According to PET-OMat-S (machine-learned potential), ZrTiGe2 (space group Pmma) has a lowest zone-centre optic mode frequency (negative when imaginary) of 24.21 cm-1.

At the DFT-PBEsol level, Cs2TeI6 (space group Fm-3m) (+1.2% shear strain between [110] and [001]) shows a lowest zone-centre optic mode frequency (negative when imaginary) of 10.85 cm-1, an orientationally averaged electronic relative permittivity εr,∞ of 5.941 and an orientationally averaged refractive index in the long-wavelength limit of 2.437.

According to MACE-MPA-0 (machine-learned potential), SrMgMn2O5 (space group Pmmm) (remark: not the ground state) has a lowest zone-centre optic mode frequency (negative when imaginary) of -263.9 cm-1.

According to DFT-PBEsol, ordered Sn0.25Si0.75 (space group Fmm2, orthorhombic) has a lowest zone-centre optic mode frequency (negative when imaginary) of 86.48 cm-1.

According to MACE-MPA-0 (machine-learned potential), SiN2O7 (space group P63/m, hexagonal) has a lowest zone-centre optic mode frequency (negative when imaginary) of -933.5 cm-1.

At the DFT-PBEsol level, rhombohedral germanium telluride shows a lowest zone-centre optic mode frequency (negative when imaginary) of 77.67 cm-1.

According to DFT-PBE, ordered Si0.5Ge0.5O2 (space group Cmmm, orthorhombic) (uniaxial [001] strain of +3%, laterally clamped) has a lowest zone-centre optic mode frequency (negative when imaginary) of 198.8 cm-1 and an orientationally averaged electronic relative permittivity εr,∞ of 4.116.

According to MACE-MPA-0 (machine-learned potential), CrSi2 (space group Fm-3m) has a lowest zone-centre optic mode frequency (negative when imaginary) of 282.0 cm-1.